Computed values

PBEsol run on Be2 S1 Se1 [No. 115], under 4.5 GPa pressure finished: lowest optical phonon at the zone centre (negative if imaginary) = 177.6 cm⁻¹
PET-OMat-S (machine-learned potential) run on TiCoPtAl intermetallic [No. 119] finished: volume = 14 Å³/atom
AM05 run on BaCaAu2 intermetallic [No. 123] (remark: doubtful) finished: mean Fermi velocity = 4.822 10⁵ m/s
PBEsol run on Sc3CoAl3Ge2 [P-62m] finished: density of states within about 0.2 eV of the Fermi level = 0.335 states/eV per atom, shear modulus (Hill average) = 84.81 GPa, Young's modulus (Hill average) = 202.2 GPa, elastic constant C11 = 205.3 GPa, elastic constant C12 = 51.44 GPa, elastic constant C13 = 67.64 GPa
r2SCAN+D3(BJ)-ATM run on chalcopyrite magnesium germanium phosphide, (100)-plane biaxial strain: -1% finished: theoretical smallest direct gap = 1.629 eV [measured: unstrained MgGeP2 (sphalerite, F-43m): band gap 2.0 eV]
r²SCAN run on Ru4RhAg intermetallic [No. 187] finished: resistivity from phonons at 300 K (in the basal plane) = 12.50 μΩ cm, resistivity from phonons at 300 K (along c) = 25.67 μΩ cm, electron-phonon coupling constant λ = 0.461, electrons' mean free path at 300 K = 5.074 nm
PBEsol run on KCuH2 (potassium copper hydride) [No. 12], +3% uniaxial deformation along [001], cell otherwise fixed finished: mean distance to the nearest neighbour = 2.001 Å, shortest distance from H to its first shell of neighbours = 1.697 Å, longest distance from H to its first shell of neighbours = 1.699 Å
HISS run on PbHgS2 (lead mercury sulfide) [No. 156] finished: theoretical band gap = 1.6 eV
OFR2 run on NaMoCl6 (sodium molybdenum chloride) [No. 148], +1% uniaxial strain parallel to [0001] finished: density of states within about 0.2 eV of the Fermi level = 0.644 states/eV per atom, spin polarisation near the Fermi level = 99.99 %, largest spin moment on one atom = 0.893 μB, energy relative to the unstrained cell = -0.121 meV/atom, uniaxial stress, positive in tension = 0.264 GPa
PBEsol run on K2SrSnS4 [I-42m], -4.5% biaxial strain in the (001) plane, other dimensions held (remark: without LO-TO splitting) finished: highest zone-center phonon = 330 cm-1
PBEsol+DMFT run on CaHgNi4 intermetallic [No. 216] finished: largest lasting moment of a d shell in the paramagnet = 0.233 μB, largest instantaneous moment of a d shell = 0.978 μB, mass enhancement of the quasiparticles = 1.976
r²SCAN run on Sc6InN7 (scandium indium nitride) [No. 71] finished: formation energy = -1.9 eV/atom
PBEsol run on SrAu2In5 intermetallic [No. 12] finished: bulk modulus = 59 GPa
PBEsol run on KVBr6 (potassium vanadium bromide) [No. 12] finished: formation energy = -1.0 eV/atom
PET-OMat-S (machine-learned potential) run on CaMgTe2 [P-4m2] finished: mean lattice thermal conductivity at 300 K = 3.086 W/(m K), lattice thermal conductivity across the c axis at 300 K = 3.671 W/(m K), lattice thermal conductivity along the c axis at 300 K = 1.914 W/(m K), mean lattice thermal conductivity at 300 K with a single isotope of each element = 3.144 W/(m K)
r²SCAN run on Ca2IrGaN (calcium iridium gallium nitride) [No. 123] finished: density of states within about 0.2 eV of the Fermi level = 0.476 states/eV per atom
SevenNet-l3i5 (machine-learned potential) run on Mg3Zn4Te7 (magnesium zinc telluride) [No. 160] finished: volume = 32 Å³/atom
PBEsol run on Sc2SnTe [R3m] (remark: without LO-TO splitting) finished: highest zone-center phonon = 221 cm-1
r²SCAN run on Ca1 F1 O1 [No. 12] (remark: without LO-TO splitting) finished: highest zone-center phonon = 897 cm-1
PBEsol run on Ba1 Cu2 S3 Se1 Si1 [No. 1] finished: formation energy = -0.9 eV/atom
r2SCAN+SOC run on SrZnSn intermetallic [No. 194] finished: density of states within about 0.2 eV of the Fermi level = 0.208 states/eV per atom
PBEsol run on SnSiC [P-3m1], +1.5% uniaxial strain along [1-100] finished: lowest optical phonon at the zone centre (negative if imaginary) = 71.53 cm⁻¹
N12 run on Cu4 K4 S3 Se1 [No. 44], (010)-plane biaxial strain: +1.2% finished: volume = 22 Å³/atom
r²SCAN run on As2 In4 N1 P1 [No. 111] finished: density of states within about 0.2 eV of the Fermi level = 0.075 states/eV per atom
PET-OMAD-S+D3(BJ) (machine-learned potential) run on copper aluminum telluride [No. 6] (remark: doubtful) finished: formation energy = -0.2 eV/atom
r2SCAN+D3(BJ)-ATM run on Mg2CdZnSe4 [P-42m], on the lattice of Mg2CdZnS4 finished: lowest optical phonon at the zone centre (negative if imaginary) = 15.49 cm⁻¹, mean electronic relative permittivity = 5.247, long-wavelength refractive index (mean over directions) = 2.291, birefringence (extraordinary less ordinary index) = -0.024
LDA run on Ti2CuAl intermetallic [No. 123] finished: formation energy = -0.3 eV/atom
HSE06 run on MgCd2Se3 (magnesium cadmium selenide) [No. 164], using the MgCd2S3 cell parameters finished: theoretical band gap = 1.1 eV
HSE06+D3(BJ) run on In2 Se1 Te1 [No. 1] finished: theoretical band gap = 1.1 eV
LDA run on orthorhombic barium disilicide (remark: doubtful: it includes the strain energy of another functional's geometry) finished: formation energy = -0.4 eV/atom [measured: formation enthalpy -36.6 kcal/mol (298 K)]
PBEsol run on AuLaO2 (gold lanthanum oxide) [No. 166] finished: formation energy = -2.2 eV/atom
HSE06 run on NbMo2 intermetallic [No. 63] finished: volume = 16 Å³/atom